Computed values

According to HSE06 ΔSCF on r²SCAN geometries, an In atom (with a share of the trapped electrons; neighbours O at 2.09, 2.13, 2.18 and 2.42 Å; nearest metal Zn at 2.67 Å; 1.81 Å from the defect) at an O vacancy (charge 0; the missing O was bonded to 2 In, 1 Ga and 1 Zn; nearest metals In at 1.8 Å, Zn at 1.9 Å, Ga at 2.2 Å, In at 2.7 Å and Zn at 3.2 Å) in amorphous InGaZnO4 (remark: not checked against measurements; a learned potential made the glass) has an In 3d chemical shift in binding energy, referenced to the average of all In sites in the defect-free film of -1.02 eV.